First-principles data

r2SCAN with spin-orbit coupling, by independent particles and with the shift to G0W0's gap predicts that Zn$_{2}$Si$_{2}$SbAs$_{3}$ [C2] (gap: G0W0, wavelength: 589, thickness: 500) has a spread of the onset of absorption between polarisations with spin-orbit coupling of 0.21 eV, a limiting solar efficiency of a film 500 nm thick with spin-orbit coupling of 24.7 % and an electronic permittivity by independent particles with spin-orbit coupling of 10.99.
r2SCAN with spin-orbit coupling, by independent particles and with the shift to HSE06's gap predicts that Ca2Pt3O8 [R-3m] (gap: HSE06, wavelength: 589, thickness: 500) has a spread of the onset of absorption between polarisations with spin-orbit coupling of 0.22 eV, an absorption coefficient at 589 nm with spin-orbit coupling of 0 per μm, a limiting solar efficiency of a film 500 nm thick with spin-orbit coupling of 2.0 %, an electronic permittivity by independent particles with spin-orbit coupling of 4.87 and a Abbe number with spin-orbit coupling of 21.1.
r2SCAN with spin-orbit coupling, by independent particles and with the shift to HSE06's gap predicts that Ag$_{2}$BeSnTe$_{4}$ [I-4] (gap: HSE06, wavelength: 589, thickness: 500) has a spread of the onset of absorption between polarisations with spin-orbit coupling of 0.04 eV, an absorption coefficient at 589 nm with spin-orbit coupling of 34.86 per μm, a limiting solar efficiency of a film 500 nm thick with spin-orbit coupling of 25.7 % and an electronic permittivity by independent particles with spin-orbit coupling of 10.11.
r2SCAN with spin-orbit coupling, by independent particles and with the shift to G0W0's gap gives CaBiO$_{2}$Cl [P2$_{1}$/m] (gap: G0W0, wavelength: 589, thickness: 500) a spread of the onset of absorption between polarisations with spin-orbit coupling of 0.00 eV, an absorption coefficient at 589 nm with spin-orbit coupling of 0 per μm, a limiting solar efficiency of a film 500 nm thick with spin-orbit coupling of 0.0 %, an electronic permittivity by independent particles with spin-orbit coupling of 3.67 and a Abbe number with spin-orbit coupling of 31.7.
r2SCAN with spin-orbit coupling, by independent particles and with the shift to HSE06's gap predicts that Cd$_{7}$Zn$_{8}$SnTe$_{12}$Se$_{4}$ [P1] (gap: HSE06, wavelength: 589, thickness: 500) has a spread of the onset of absorption between polarisations with spin-orbit coupling of 0.00 eV, a limiting solar efficiency of a film 500 nm thick with spin-orbit coupling of 12.7 % and an electronic permittivity by independent particles with spin-orbit coupling of 7.60.